Simulation summary

Compound; Symmetry; Case; Theory; Remark; E_vac − E_CBM [eV]; measured
trigonal InAlNSb(11-20) slab; P3m1; film thickness 7.8 Å; r2SCAN; -; 4.58; -
4H-SiC(10-10) slab; P6_3mc; 10.7 Å film with H-terminated surfaces; LDA; -; 2.60; -
rhombohedral MgPbO3(11-20) slab; R3c; film thickness 10.8 Å; HSE06; -; 5.93; -
orthorhombic Mg3Zn2O5(010) slab; Immm; film thickness 6.4 Å; PBE+D3(BJ); -; 2.87; -
matlockite-type BiOCl; -; two-dimensional structure, 2-layer stack; PBE+D4; -; 4.77; -
chalcopyrite AgInSe2(110) slab; I-42d; film thickness 6.6 Å; LDA; -; 4.55; -
monoclinic Ca2Ti2MnO8(110) slab; C2/m; film thickness 10.4 Å; PBEsol; -; 3.60; -
wurtzite BP(11-20) slab; P6_3mc; film thickness 9.5 Å; HSEsol; -; 4.07; -
monoclinic KMnS2(001) slab; C2/c; film thickness 4.9 Å; revPBE; -; 2.63; -
fluorite-type PbF2(111) slab; -; film thickness 6.8 Å; HSE06@PBE; -; 1.81; -
anhydrite (CaSO4); Cmcm; (100)-oriented surface, film thickness 10.5 Å; LDA; -; 2.15; -
monoclinic Ag3In2BiO6(010) slab; C2/m; film thickness 10.2 Å; PBEsol0; -; 2.77; -
ZrTiO4; P21/m; (010) surface, 7.7 Å film; HSEsol; -; 3.13; -
trigonal MgCd2Te3(11-20) slab; P3m1; film thickness 7.0 Å; LDA; -; 3.86; -
monoclinic BaSeS3(001) slab; P2_1/m; film thickness 20.4 Å; r2SCAN+D3(BJ); -; 3.86; -
monoclinic Hf2TiSnS8; Pm; two-dimensional structure, 1 monolayer; LDA; -; 5.98; -
orthorhombic Au2O3(010) slab; Fdd2; film thickness 12.8 Å; PBEsol; -; 6.32; -
orthorhombic InGa2P2As(100) slab; Imm2; film thickness 4.0 Å; BLYP; -; 3.13; -
2H-SnS2; P-3m1; sheet, 1 layer; PBE+D3(BJ); -; 5.19; SnS2 (P-3m1): electron affinity = 4.16 eV (single crystal, 300 K, slight surface contamination, possible band bending, XPS and IPES)
GeSc2Te4; -; two-dimensional structure; r2SCAN; -; 4.49; -
rhombohedral Sc3InN4(11-20) slab; R-3m; film thickness 8.0 Å; PBEsol; -; 3.29; -
As2Se3; C2/m; sheet, 2 layers; HSE06; doubtful: the step to a band edge, which was taken from another method's bands, may not hold here; 4.27; -
InGaSe2; R3m; sheet, 4 layers; HSE06@PBE; doubtful; 4.66; -
beta-quartz BeF2(10-11) slab; -; film thickness 13.3 Å; r2SCAN; -; 2.39; -